Calculated properties

* HfO$_{10}$V$_{2}$W in #75, at 7.5 GPa: HSE strong-absorption edge at α = 10 × 10⁴ cm⁻¹ 4.625 eV, reflectance R at λ = 589 nm 14.94 %, refractive index n (λ = 589 nm) 2.260, optical constant k at λ = 589 nm 0.000, refractive index n (λ = 193 nm) 2.125, optical constant k at λ = 193 nm 1.325